- cubic scandium oxide in Ia-3, V_O–H_i complex, charge -1, C1 symmetry, local vibrational mode: the 2nd highest of 3: DFT (r2SCAN) Δω_harm (H→D at the defect) -264.4 cm-1, harmonic frequency ratio r = ω(H)/ω(D) for deuterium substitution of the defect's hydrogen 1.348
- zinc-blende gallium arsenide in F-43m, B_Ga–H_i complex, charge -1, C3v symmetry, local vibrational mode: the highest of 4, mainly a stretch of B-H: DFT (r2SCAN) Δω_harm (H→D at the defect) -651.5 cm-1, harmonic frequency ratio r = ω(H)/ω(D) for deuterium substitution of the defect's hydrogen 1.361, ¹¹B→¹⁰B isotope shift of the harmonic frequency for the defect's B atom 9.4 cm-1
- 2H-molybdenum disulfide in P63/mmc, O_S–P_S complex, 2H polytype, at the measured lattice, charge -1, C3v symmetry, local vibrational mode: the highest of 3: DFT (r2SCAN) harmonic ¹⁶O → ¹⁸O isotope shift for the defect O atom -25.9 cm-1
- hafnon (hafnium silicate), P_Si–P_Si complex, charge 0, C1 symmetry, local vibrational mode: the only one: DFT (r2SCAN) (remark: its lab check passed, but had no case like this; the structure may be metastable in r2SCAN; may lie within the host's longitudinal optical band) harmonic wavenumber shift Δν for ¹⁸O-for-¹⁶O substitution at one oxygen atom 1.53 Å from the defect's phosphorus -8.9 cm-1
- cubic aluminum arsenide, O_As–O_As complex, charge +2, C2v symmetry, local vibrational mode: the 9th highest of 10 found about its light atoms, in a phonon gap: DFT (r2SCAN) (remark: its lab check passed, but had no case like this; further local modes may be missing) ¹⁶O → ¹⁸O isotope shift of the harmonic frequency (both defect O atoms substituted) -2.1 cm-1
- magnesium oxide (MgO) in Fm-3m, B_Mg–Li_Mg complex, charge 0, Cs symmetry, local vibrational mode: the highest of 4: DFT (r2SCAN) (remark: its lab check passed, but had no case like this) ¹¹B→¹⁰B isotope shift of the harmonic frequency for the defect's B atom 44.2 cm-1
- monoclinic hafnium oxide, W_Hf–H_i complex, charge 0, C1 symmetry, local vibrational mode: the highest of 3, mainly a stretch of W-H: DFT (r2SCAN) Δω_harm (H→D at the defect) -625.7 cm-1, harmonic frequency ratio r = ω(H)/ω(D) for deuterium substitution of the defect's hydrogen 1.409
- rutile tin dioxide in P42/mnm, Al_Sn–N_O complex, charge +4, C1 symmetry, local vibrational mode: the 3rd highest of 6 found about its light atoms, mainly a stretch of O-Al: DFT (r2SCAN) (remark: its lab check passed, but had no case like this; the defect has a further local mode, which wasn't calculated) harmonic wavenumber shift Δν for ¹⁸O-for-¹⁶O substitution at one oxygen atom 1.72 Å from the defect's aluminum -25.6 cm-1
- wurtzite GaN in P63mc, B on Ga's site next to interstitial Be, charge 0, C1 but nearly Cs symmetry, local vibrational mode: the 5th highest of 13, shared by the defect's Be and B: DFT (r2SCAN) ¹¹B→¹⁰B isotope shift of the harmonic frequency for the defect's B atom 6.8 cm-1, ν_harm(¹⁵N) − ν_harm(¹⁴N) for substitution of one N at a distance of 1.65 Å from the defect Be -6.5 cm-1
- CuAu-I ordered In0.5Ga0.5As in P-4m2, S_As–V_As complex, In and Ga in alternate (001) planes (the real alloy is mostly random), charge 0, C1 symmetry, local vibrational mode: the only one: DFT (r2SCAN) (remark: may lie within the host's longitudinal optical band) harmonic isotope shift for ³²S → ³⁴S at the S atom of the defect -5.0 cm-1
- zinc-blende gallium phosphide, Si_Ga–Zn_Ga complex, charge 0, Cs symmetry, local vibrational mode: the highest of 3, mainly a stretch of P-Si: DFT (r2SCAN) harmonic vibrational frequency shift on substituting ³⁰Si for the defect's ²⁸Si -8.8 cm-1
- 4H-silicon carbide in P63mc, Mg_Si–Si_C complex, 4H polytype, charge +4, Cs symmetry, local vibrational mode: the 2nd highest of 2 found about its light atoms, mostly of atoms other than the defect's Si, in a phonon gap: DFT (r2SCAN) (remark: its lab check passed, but had no case like this; further local modes may be missing) harmonic vibrational frequency shift on substituting ³⁰Si for the defect's ²⁸Si -0.5 cm-1